Computed values

compound, space group, case, method, remark, result
Cu3NbSe3Te, "R3m, rhombohedral", "v(Se)^0 center, 32-atom cell, from the pure elements", DFT-HSE06, doubtful: it includes the strain energy of another functional's geometry, energy of formation 3.80 eV
ThCrS3(100) slab, "Pnma, orthorhombic", 7.1 Å film, DFT-r2SCAN, not the ground state, E_vac − E_CBM 3.77 eV
Mn2Cr3AlSe8, R-3m, -, DFT-PBEsol, -, volume per atom 20.8 Å³ per atom
TaNi, P4/nmm, -, EAM (force field), -, lowest zone-centre optic mode frequency (negative when imaginary) 109.5 cm^-1
SrMg2F6, "P-31m, trigonal", -, SevenNet-0 (machine-learned potential), -, isotropic shear modulus μ (Hill approximation) 28.07 GPa; E_Hill 73.28 GPa; elastic constant C11 106.8 GPa; elastic constant C12 46.58 GPa; elastic constant C13 45.93 GPa; elastic constant C33 79.53 GPa
TiWN2, "P3m1, trigonal", -, DFT-r2SCAN, -, volume per atom 11.9 Å³ per atom
Sr2Mg4SnGe3, "P-4m2, tetragonal", "v(Ge)^0 center (5-fold site), 30-atom cell", DFT-r2SCAN, -, average outward displacement of the defect's nearest neighbors -0.032 Å; largest displacement of a host atom 0.424 Å
Mg2Sc6O, "Fm-3m, cubic", "Ca(Mg) center, 1 in 8", DFT-PBEsol, -, mean density of states in a window of roughly ±0.4 eV centred on E_F 1.189 states/eV per atom
delafossite CuFeO2, R-3m, "Zn substituting for Cu, 25% Zn", AM05, -, mean density of states in a window of roughly ±0.4 eV centred on E_F 0.688 states/eV per atom; spin polarization around the Fermi energy -39.73 %; total spin magnetic moment of the cell 17.95 Bohr magnetons; maximum spin magnetic moment on a single atom 3.789 Bohr magnetons
Ba2Ag2S2Se, C2/m, "(001) surface, 5.9 Å film", DFT-PBEsol, -, calculated band gap 1.63 eV
Cd4SSe2Te, "Amm2, orthorhombic", "v(Se)^0 center, 32-atom cell, from the pure elements", DFT-r2SCAN, -, energy of formation 2.65 eV
Ba2MgAu4Ge3, C222, -, DFT-r2SCAN, -, mean density of states in a window of roughly ±0.4 eV centred on E_F 0.415 states/eV per atom
Pd6Sn2Si, P-62m, -, DFT-r2SCAN, -, E_f -0.62 eV per atom
Ta2NbWC4(11-20) slab, "R3m, rhombohedral", 4.7 Å film, DFT-PBEsol, -, γ_surf 3.40 J/m2
Sr3MgIn2, -, "(110) surface slab, about 9 Å thick, with Cd for the outermost In", DFT-PBEsol, -, average nearest-neighbour interatomic distance 3.402 Å; out-of-plane distance between the outermost atoms 5.732 Å; minimum distance d_min from a substitution site to any atom in the rest of the slab 3.321 Å
Pt13Ag3, "Amm2, orthorhombic", "Au(Ag) center (next to 1 Ag and 11 Pt), 1 in 6", DFT-r2SCAN, -, unit-cell edge length a 7.909 Å; unit cell dimension b 7.966 Å; lattice constant c 7.912 Å; average nearest-neighbor distance at the 12-coordinate dopant site 2.821 Å; lattice volume change on a per-atom basis 0.117 %